Calculated properties

Crystal & Case & Theory & Remark & Surface stress along the cell's 3.18 Å edge (positive if tensile) [N/m] & Surface stress perpendicular to the cell's 3.18 Å edge (positive if tensile) [N/m] & Magnitude of the shear surface stress along the cell's 3.18 Å edge [N/m] \\
\hline
free-standing (110) film of 3 cation layers cut from zinc blende (F-43m) GaN & indexed on a 4.5 × 4.5 × 4.5 Å cell, bare & r²SCAN+rVV10 & not checked against measurements & -0.65 & 0.76 & 0.00 \\